DFT results

Y2PtNi [P4/mmm, tetragonal]; HSE06; elastic constant C33 163.5 GPa; elastic constant C44 32.68 GPa; Poisson's ratio (Hill average) 0.323; longitudinal speed of sound in a polycrystal 4.133 km/s; transverse speed of sound in a polycrystal 2.112 km/s; elastic Debye temperature 258.3 K
MgLaGa2 [P4/mmm]; HSE06; elastic constant C33 110.5 GPa; elastic constant C44 47.04 GPa; Poisson's ratio (Hill average) 0.201; longitudinal speed of sound in a polycrystal 4.525 km/s; transverse speed of sound in a polycrystal 2.767 km/s; elastic Debye temperature 318.5 K
TiNb2V2N5 [P3m1]; PBEsol; elastic constant C33 840.2 GPa; elastic constant C44 207.8 GPa; Poisson's ratio (Hill average) 0.227; longitudinal speed of sound in a polycrystal 9.357 km/s; transverse speed of sound in a polycrystal 5.564 km/s; elastic Debye temperature 864.9 K
CaRhAlSi2 [I-4m2, tetragonal]; HSE06; elastic constant C33 238.9 GPa; elastic constant C44 77.17 GPa; Poisson's ratio (Hill average) 0.258; longitudinal speed of sound in a polycrystal 6.750 km/s; transverse speed of sound in a polycrystal 3.856 km/s; elastic Debye temperature 497.4 K
Sr3Ti2ZrO9 [P-3m1]; PBEsol; elastic constant C33 291.1 GPa; elastic constant C44 115.6 GPa; Poisson's ratio (Hill average) 0.252; longitudinal speed of sound in a polycrystal 7.747 km/s; transverse speed of sound in a polycrystal 4.462 km/s; elastic Debye temperature 635.5 K
WPd3 [P63/mmc, hexagonal]; HSE06; elastic constant C33 433.9 GPa; elastic constant C44 73.45 GPa; Poisson's ratio (Hill average) 0.334; longitudinal speed of sound in a polycrystal 5.082 km/s; transverse speed of sound in a polycrystal 2.539 km/s; elastic Debye temperature 345.9 K
Na3CuCl4 [I-42m, tetragonal]; r2SCAN; elastic constant C33 23.95 GPa; elastic constant C44 6.31 GPa; Poisson's ratio (Hill average) 0.430; longitudinal speed of sound in a polycrystal 3.643 km/s; transverse speed of sound in a polycrystal 1.275 km/s; elastic Debye temperature 144.9 K
SrCa2F6 [P-31m]; vdW-DF3-opt2; elastic constant C33 47.62 GPa; elastic constant C44 34.29 GPa; Poisson's ratio (Hill average) 0.314; longitudinal speed of sound in a polycrystal 5.212 km/s; transverse speed of sound in a polycrystal 2.714 km/s; elastic Debye temperature 353.0 K
Nb2TiAu2 [I4/mmm]; PBEsol; elastic constant C33 254.0 GPa; elastic constant C44 68.83 GPa; Drude plasma energy (mean over directions) 4.146 eV; Drude plasma energy (in the basal plane) 4.568 eV; Drude plasma energy (along c) 3.136 eV; resistivity times mean free path, ρλ (mean over directions) 10.89 10⁻¹⁶ Ω m²
CaHfP [P4/nmm]; PBEsol; elastic constant C33 130.8 GPa; elastic constant C44 49.48 GPa; Drude plasma energy (mean over directions) 3.171 eV; Drude plasma energy (in the basal plane) 3.804 eV; Drude plasma energy (along c) 1.109 eV; resistivity times mean free path, ρλ (mean over directions) 25.19 10⁻¹⁶ Ω m²
TaMoVCrC2 [P4mm, tetragonal]; HSEsol; elastic constant C33 579.6 GPa; elastic constant C44 164.0 GPa; Poisson's ratio (Hill average) 0.241; longitudinal speed of sound in a polycrystal 7.502 km/s; transverse speed of sound in a polycrystal 4.382 km/s; elastic Debye temperature 649.4 K
TaPt8 [I4/mmm, tetragonal]; PBEsol; elastic constant C33 384.1 GPa; elastic constant C44 126.5 GPa; Poisson's ratio (Hill average) 0.345; longitudinal speed of sound in a polycrystal 4.452 km/s; transverse speed of sound in a polycrystal 2.167 km/s; elastic Debye temperature 292.9 K
BeAg2SnTe4 [I-42m]; PBEsol; elastic constant C33 67.02 GPa; elastic constant C44 22.64 GPa; Poisson's ratio (Hill average) 0.352; longitudinal speed of sound in a polycrystal 3.411 km/s; transverse speed of sound in a polycrystal 1.629 km/s; elastic Debye temperature 176.8 K
LaRh2PtB [P4/mmm, tetragonal]; PBEsol; elastic constant C33 337.2 GPa; elastic constant C44 34.12 GPa; Poisson's ratio (Hill average) 0.360; longitudinal speed of sound in a polycrystal 4.727 km/s; transverse speed of sound in a polycrystal 2.211 km/s; elastic Debye temperature 297.2 K
ScIn2Al [P4/mmm, tetragonal]; PBEsol; elastic constant C33 123.5 GPa; elastic constant C44 36.83 GPa; Drude plasma energy (mean over directions) 5.846 eV; Drude plasma energy (in the basal plane) 5.968 eV; Drude plasma energy (along c) 5.596 eV; resistivity times mean free path, ρλ (mean over directions) 11.92 10⁻¹⁶ Ω m²
WRu3Al2 [P4/mmm]; optB88-vdW; elastic constant C33 346.4 GPa; elastic constant C44 117.9 GPa; Poisson's ratio (Hill average) 0.309; longitudinal speed of sound in a polycrystal 5.859 km/s; transverse speed of sound in a polycrystal 3.079 km/s; elastic Debye temperature 424.9 K